{"formula": "the reaction CH3C(C)(CH2)NH2* → CH3C(CH2)NH2* + C* on Pt(111)", "xc": "optB88-vdW//rev-vdW-DF2", "remark": "the same calculation in rev-vdW-DF2 missed its lab check", "forward barrier Ea,fwd, referenced to the adsorbed reactant [eV]": 0.57}
{"formula": "Si2H6 adsorbed on the clean InP(110) surface", "case": "coverage 0.68 per nm², intact", "xc": "HSE06-D3//r²SCAN+rVV10", "remark": "the same calculation in r2SCAN+rVV10 missed its lab check", "binding energy to the surface (negative if bound) [eV]": -0.81}
{"formula": "zinc-blende AlAs", "case": "silicon substituting for aluminum complexed with an interstitial hydrogen atom, charge 0, atom: Si with 1 H at 1.55 Å and 4 As at 2.39 to 2.84 Å, part of the defect", "xc": "HSE06 ΔSCF on r²SCAN geometries", "remark": "such values missed their lab check; one k-point can split like atoms by about 0.3 eV; the frozen core may make Si's shifts 10 to 20% too large", "Si 2p BE shift referenced to the silicon-on-aluminum defect with charge +1 [eV]": -0.74}
{"formula": "a free-standing (111) film of 6 cation layers cut from polar orthorhombic (Pca21) HfO2", "case": "polar axis c, with 1 × (OH⁻ added on the positive face and H⁺ added on the negative face), doped with 2 N for O and 1 O vacancy per 45 Å² cell, dopants in the outermost cation layer at the polarization's negative face", "xc": "r²SCAN+rVV10", "remark": "not checked against measurements; includes a lasting rearrangement of the host", "mean number of cations bound to NH": 3, "mean bond length of NH [Å]": 2.30, "mean Bader charge of NH [e]": -1.25, "mean cation-only coordination number of N": 3, "⟨d_bond⟩ of N [Å]": 2.100, "⟨q_Bader⟩ of N [e]": -1.67}